Nb3Sb (space group Pm-3n), +2% uniaxial strain along [001] | AM05 | density of states N(E) averaged over approximately E_F ± 0.2 eV: 0.584 states/eV per atom
Co₂Ir₄GaAl (space group No. 123) | r2SCAN+rVV10 | longitudinal wave speed c_L in a polycrystal: 5.118 km/s | transverse acoustic velocity v_T in polycrystalline form: 2.620 km/s | Debye characteristic temperature from elastic data: 369.9 K
Co₂Sn₃ (space group No. 167) | PBEsol | formation enthalpy: -0.06 eV atom⁻¹
Mo₆IrRh (space group No. 200) | rev-vdW-DF2 | density of states N(E) averaged over approximately E_F ± 0.2 eV: 1.273 states/eV per atom
CuCoSnSe₄ (space group No. 74), +1% biaxial strain in the (001) plane | SCAN+rVV10 | calculated smallest valence-to-conduction band gap at the same k-point: 0.357 eV
VWCN (space group P3m1), -0.8% uniaxial strain along [1-100] | PBEsol | average volume per atom: 9.5 A^3/atom
ZnB₂C₈N₈ (space group No. 164) | LDA (remark: doubtful: it includes the strain energy of another functional's geometry) | formation enthalpy: 0.31 eV atom⁻¹
Ta₉Cu (space group No. 65), at 3 GPa | r2SCAN-L | density of states N(E) averaged over approximately E_F ± 0.2 eV: 1.237 states/eV per atom
HfPd (space group No. 129), -1.5% biaxial strain in the (110) plane | LDA | density of states N(E) averaged over approximately E_F ± 0.2 eV: 0.836 states/eV per atom | average Fermi velocity: 2.776 10⁵ m/s
HfTaV₂O₆ (space group No. 146), at 20 GPa | PBEsol | density of states N(E) averaged over approximately E_F ± 0.2 eV: 0.355 states/eV per atom | spin polarization around the Fermi energy: 81.57 % | largest on-site spin moment: 1.818 Bohr magnetons
SrRh₂SiGe (space group No. 8) | MS1 (remark: doubtful: it includes the strain energy of another functional's geometry) | formation enthalpy: -0.84 eV atom⁻¹
WCr₄Al (space group No. 216) | PET-OMat-S (machine-learned potential) (remark: without LO-TO splitting) | highest Γ-point phonon frequency: 417 cm-1
Ba₂CaOsO₆ (space group No. 87) | PBEsol+SOC (remark: not the ground state; doubtful) | calculated E_g: 0.00 eV
Fe12Al3Ga (space group Imm2), no spin | HLE17 | density of states N(E) averaged over approximately E_F ± 0.4 eV: 2.061 states/eV per atom
CdHgSi₂P₄ (space group No. 82) | PBEsol | conduction-band effective mass: 0.31 m0
Al2TeSe (space group P-3m1) | r2SCAN+D3(BJ) | average volume per atom: 28.0 A^3/atom
Pd₁₅AgSn₄ (space group No. 123) | r2SCAN | average volume per atom: 15.9 A^3/atom
Pb2HgZnSe4 (space group Pm) | r2SCAN | conduction-band effective mass: 0.48 m0
TaTi2Se6 (space group C2/m) | r2SCAN | density of states N(E) averaged over approximately E_F ± 0.2 eV: 0.400 states/eV per atom
LaSH (space group No. 187) | PBEsol | conduction-band effective mass: 0.37 m0
Sr₂ZrPt₃Sb₄ (space group No. 115), +2.4% biaxial strain in the (001) plane, other dimensions held | CHGNet 0.3.0 (machine-learned potential) (remark: doubtful: it relaxed to a cell whose proportions differ from the given one's by over 8%) | energy relative to the unstrained structure: 12.01 meV per atom | average of the two in-plane principal stresses (tension taken as positive): 3.166 GPa
Y₃Sc₂AlN₆ (space group No. 25) | SCAN (remark: doubtful: it includes the strain energy of another functional's geometry) | formation enthalpy: -1.84 eV atom⁻¹
TaV₂Nb₂Si₁₀ (space group No. 139), at 5 GPa | r2SCAN | a-axis length: 3.180 Å | lattice constant c: 39.89 Å | density ρ: 6.170 g cm⁻³ | mean NN distance: 2.551 Å | minimum distance from V to its nearest neighbors: 2.526 Å | distance from vanadium to the furthest atom in its first coordination sphere: 2.571 Å
Ga₆Se₅S (space group No. 156) | rev-vdW-DF2 | calculated E_g: 0.72 eV